Simulation summary

## hexagonal La2O3 [P-3m1], N on O's site next to a vacancy of La, charge +1, spin 1/2, on the O site with 4 La at a mean 2.39 Å, about C1 symmetry, nucleus: La with 7 O at 2.35 to 2.61 Å and 1 N at 2.96 Å, 2.96 Å from the atom with the most spin
DD-PBE0 on HSE06 geometries results
remark: the isotropic part lacks core polarization
isotropic hyperfine constant a_iso of ¹³⁹La: 26.0 MHz
anisotropic ¹³⁹La hyperfine coupling constant b (A∥ = a + 2b): 1.73 MHz